According to r²SCAN+rVV10, a 6-atom antimony cluster adsorbed on the α-cristobalite SiO₂(101) surface bearing 2.4 trimethylsiloxy and 2.4 OH groups per nm² (lowest heaped or upright form) (remark: may include a change of the surface itself) has a shortest Sb-Sb bond length in the cluster of 2.84 Å, a nearest-neighbour distance to surface H of 2.93 Å, a cluster charge by Bader (QTAIM) partitioning of 0.09 e, a total Hirshfeld spin moment of the cluster of 0.0 Bohr magnetons and a metal–support adhesion energy of the whole cluster, with the free cluster held in its adsorbed shape (positive if bound) of 0.65 eV.